Simulation summary

According to HSE06 hybrid DFT, monoclinic In3AlN2SbP in Cm, #8 (remark: doubtful: it includes the strain energy of another functional's geometry) has a mixing enthalpy with respect to Cm In3AlN2P2 and Cm In3AlN2Sb2 of 25.60 meV atom⁻¹.